Calculated properties

Q: What does r²SCAN give for N substituting for O in MgCoO3 (space group R-3) (1 in 24)?
A: The total spin magnetic moment of the cell is 7 μB and the largest local magnetic moment (spin contribution) is 0.919 μB.